First-principles data

Task: estimate the r²SCAN result for orthorhombic GaCuSi2 (Cmmm, orthorhombic).
Answer: net magnetization 0.00 μB/atom

Q: What does r²SCAN give for rhombohedral AlNiBaSi2 (R-3m, rhombohedral)?
A: The net magnetization is 0.00 μB/atom.

Q: What does r²SCAN give for Be3In2O4 (C2221)?
A: The net magnetization is 0.00 μB/atom.

Q: What does r²SCAN give for BaNi2Fe2N4 (P2)?
A: The net magnetization is 0.41 μB/atom.

Task: estimate the r²SCAN result for pyrochlore Ru2Tb2O7 (remark: 4f moments left out; the magnetic order is undecided).
Answer: net magnetization 0.00 μB/atom

Q: What does r²SCAN give for tetragonal Cu2Y2O5 (I4_1/amd, tetragonal)?
A: The net magnetization is 0.00 μB/atom.

Q: What does r²SCAN give for Al2SnSi2 (Amm2)?
A: The net magnetization is 0.00 μB/atom.

Task: estimate the r²SCAN result for tetragonal PBrO4 (I-4, tetragonal).
Answer: net magnetization 0.00 μB/atom